First-principles data

Q: What does DFT-r2SCAN give for MgNiZn$_{4}$ in Pmma?
A: The mean Bader charge (Mg) is 1.56 e, the mean Bader charge (Ni) is -0.54 e and the mean Bader charge (Zn) is -0.25 e.